DFT results

TlTi₂C MAX phase, C-site Si, 1 in 8 by DFT (r2SCAN) -> density of states within about 0.4 eV of the Fermi energy 0.396 states/eV per atom
Ba2Au3AgGa4 (C222), Cs substituting for Ba, 1 in 6 by hybrid DFT (HSE06) -> density of states within about 0.4 eV of the Fermi energy 0.446 states/eV per atom
Sc4CS3 (I4/mmm) by DFT (r2SCAN) -> density of states within about 0.4 eV of the Fermi energy 0.347 states/eV per atom
La3PdSn3Ge2 (P31m), neutral Sn vacancy, 27-atom cell by GAM -> density of states within about 0.4 eV of the Fermi energy 0.695 states/eV per atom